Formula	Symmetry	Case	Method	Result	expt.
Ca2NCl	R-3m	-	DFT-r2SCAN	density 2.84 g/cm³; energy above competing phases -135 meV/atom; cohesive energy 4.39 eV/atom	-
potassium gallium disulfide	C2/c, #15	non-spin-polarized	optB86b-vdW	density 2.75 g/cm³	-
Au2Hg2Pb	I4/mmm, #139	-	DFT-r2SCAN	density 14.36 g/cm³; energy above competing phases 84 meV/atom; cohesive energy 2.09 eV/atom; states at Fermi level 0.25 per eV per atom	-
BeZnPoTe	Pmn21	-	r²SCAN+rVV10	density 6.45 g/cm³; energy above competing phases 37 meV/atom; cohesive energy 2.96 eV/atom	-
LaCoSi3	I4mm	-	DFT-r2SCAN	density 5.60 g/cm³; energy above competing phases -8 meV/atom; cohesive energy 5.15 eV/atom; states at Fermi level 0.37 per eV per atom	-
Sr2CoMnO6	P4/mmm, #123	-	r²SCAN+U	density 5.71 g/cm³; energy above competing phases 66 meV/atom; states at Fermi level 0.30 per eV per atom	-
Tl3AlTeI4	P1	-	r²SCAN+rVV10	density 6.08 g/cm³; energy above competing phases 76 meV/atom; cohesive energy 2.75 eV/atom	-
Sr3Ga2O5I2	I4/mmm, #139	-	r²SCAN+rVV10	density 5.60 g/cm³; energy above competing phases 33 meV/atom; cohesive energy 4.87 eV/atom	-
half-Heusler LuPdSb	-	-	DFT-r2SCAN	density 9.83 g/cm³; energy above competing phases -168 meV/atom; cohesive energy 4.83 eV/atom	-
LuBiO2Cl2	P21/m, #11	-	r²SCAN+D4	density 7.41 g/cm³; energy above competing phases 11 meV/atom	-
alphaII-oxovanadium(V) phosphate	-	-	DFT-r2SCAN	density 3.37 g/cm³; energy above competing phases -76 meV/atom; cohesive energy 5.61 eV/atom	-
KZr4Se5	P63/mmc, #194	-	DFT-r2SCAN	density 6.06 g/cm³; energy above competing phases 35 meV/atom; cohesive energy 5.15 eV/atom; states at Fermi level 0.41 per eV per atom	-
CdI2-type cobalt(IV) oxide	-	-	r²SCAN+U	density 4.80 g/cm³; energy above competing phases 187 meV/atom	-
LiCaAu	F-43m, #216	-	DFT-r2SCAN	density 5.21 g/cm³; energy above competing phases 152 meV/atom; cohesive energy 2.84 eV/atom; states at Fermi level 0.38 per eV per atom	-
Na2TiTeO6	R3	-	DFT-r2SCAN	density 4.26 g/cm³; energy above competing phases -41 meV/atom; cohesive energy 4.74 eV/atom	-
lanthanum mononitride	Pnma, #62	-	DFT-r2SCAN	density 6.79 g/cm³; energy above competing phases 12 meV/atom; cohesive energy 5.88 eV/atom	LaN (Fm-3m): density = 6.73 g/cm³, cohesive energy = 289 kcal/mol (six-coordinate structure)